DFT results

formula, system, method, remark, result
"hydroxylated (1̄11) surface of monoclinic HfO₂ (2.3 terminal OH/nm², 2.3 bridging OH/nm², 2.3 H₂O/nm²)", "surface O atom (bonded to H and Hf, and to Ti of the adsorbate; donating an H bond to O; 0.1 Å below the adsorbate-free surface's top heavy atom) beside the adsorbed product of the step O-H* + Ti(OiPr)4 → O-Ti(OiPr)3* + iPrOH, coverage 0.76 per nm²", r²SCAN+rVV10, the product may have lower forms, interatomic distance between bonded O and H atoms 0.99 Å; interatomic distance between bonded O and Hf atoms 2.16 Å; distance from surface O to the bonded Ti atom of the adsorbate 1.94 Å; donated H-bond length (H···O) 1.76 Å
α-quartz SiO2(0001) with 9.7 F per nm², "O atom (bonded to H and C, and to Si of the surface; donating an H bond to F) of intact adsorbed MeOH, coverage 0.70 per nm²", r²SCAN+rVV10, -, interatomic distance between bonded O and H atoms 0.97 Å; interatomic distance between bonded O and C atoms 1.44 Å; distance from adsorbate O to the bonded surface Si atom 2.11 Å; donated H-bond length (H···F) 1.98 Å; height above the topmost non-hydrogen atom of the adsorbate-free surface 0.5 Å